hexagonal SrCuSb (10$\bar{1}$0) (P6$_3$/mmc, hexagonal), top layer Cu (out of CuSb), then Sb (out of CuSb) and 2 Sr by r²SCAN+rVV10 -> tensile surface stress averaged over directions -0.3 N/m
orthorhombic SrCu$_2$Ga$_5$ (011) (Immm, orthorhombic), top layer a half layer of Sr, then Ga by DFT-r2SCAN -> tensile surface stress averaged over directions 1.2 N/m
orthorhombic SrIrIn$_4$ (001) (Pmma, orthorhombic), top layer Sr, then 2 In by DFT-r2SCAN -> tensile surface stress averaged over directions 1.2 N/m
rhombohedral Sc$_4$IrZnGa$_2$ (0001) (R$\bar{3}$m, rhombohedral), top layer a half layer of Zn, then Sc by DFT-r2SCAN -> tensile surface stress averaged over directions 1.2 N/m
La2MgNi2 (P4/mbm), (201) surface, ending in Ni over La by DFT-r2SCAN -> tensile surface stress averaged over directions 0.3 N/m
cubic Y$_{12}$Ni$_6$Pb (100) (Im$\bar{3}$, cubic), top layer Ni, then 4 Y and Y$_4$Ni$_4$Pb by DFT-r2SCAN -> tensile surface stress averaged over directions 0.5 N/m
WMo3 (C2/m), (100) surface, ending in WMo3 over WMo3 by DFT-r2SCAN -> tensile surface stress averaged over directions 3.6 N/m
tetragonal HgBeSe$_2$ (102) (I$\bar{4}$2d, tetragonal), top layer Se, then Hg$_2$Be$_2$Se$_2$ by DFT-r2SCAN -> tensile surface stress averaged over directions 0.2 N/m
MoPt2 (Immm), (011) surface, ending in Pt over Mo by DFT-r2SCAN -> tensile surface stress averaged over directions 3.8 N/m
MgInBr3 (Pnma), (001) surface, ending in Br over In by r²SCAN+rVV10 -> tensile surface stress averaged over directions 0.0 N/m
orthorhombic PrRuSn (100) (Pnma, orthorhombic), top layer Pr, then Ru by DFT-r2SCAN -> tensile surface stress averaged over directions 1.8 N/m
tetragonal U$_2$RhIn$_8$ (113) (P4/mmm, tetragonal), top layer 2 In, then UIn by DFT-r2SCAN -> tensile surface stress averaged over directions 1.2 N/m
rhombohedral Ca$_4$MnF$_{10}$ (0001) (R$\bar{3}$m, rhombohedral), top layer F, then Ca, F, F, Ca, F and F by r²SCAN+U -> tensile surface stress averaged over directions 1.8 N/m
orthorhombic Hg$_2$CdTe$_2$Se (100) (Cmc2$_1$, orthorhombic), top layer HgTe, then CdSe by r²SCAN+rVV10 -> tensile surface stress averaged over directions 0.5 N/m
BaSc2Bi2S (P4/mmm), (001) surface, ending in half a plane of Ba over Bi by r²SCAN+rVV10 -> tensile surface stress averaged over directions 0.0 N/m
chalcopyrite AgGaS$_2$ (110) (I$\bar{4}$2d, tetragonal), top layer S, then AgGa by DFT-r2SCAN -> tensile surface stress averaged over directions 0.6 N/m
tetragonal La$_2$NiGa$_{10}$ (101) (I4/mmm, tetragonal), top layer Ga, then Ga, Ga, Ga and La by DFT-r2SCAN -> tensile surface stress averaged over directions 2.4 N/m
tetragonal Ti$_4$NiPd (101) (P4/mmm, tetragonal), top layer 2 Ti, then NiPd by DFT-r2SCAN -> tensile surface stress averaged over directions 2.7 N/m
DyB2C2 (P4/mbm), (101)-oriented surface, terminated by half a plane of Dy over BC by DFT-r2SCAN -> tensile surface stress averaged over directions 1.5 N/m
cubic LiCu$_2$Si (100) (Fm$\bar{3}$m, cubic), top layer a half layer of Cu, then LiSi by DFT-r2SCAN -> tensile surface stress averaged over directions 1.0 N/m
orthorhombic SrMgPt (001) (Pnma, orthorhombic), top layer Sr, then Pt by DFT-r2SCAN -> tensile surface stress averaged over directions 0.7 N/m
Ba2Ag(PO4)2 (C2/m), (20-1) surface, ending in Ba over O by DFT-r2SCAN -> tensile surface stress averaged over directions -0.1 N/m
La5Ge3 (P63/mcm), (0001) surface, ending in half a plane of La over La3Ge3 by DFT-r2SCAN -> tensile surface stress averaged over directions 0.5 N/m
tetragonal Y$_2$CdGe$_2$ (110) (P4/mbm, tetragonal), top layer a half layer of Cd, then Y by DFT-r2SCAN -> tensile surface stress averaged over directions 1.1 N/m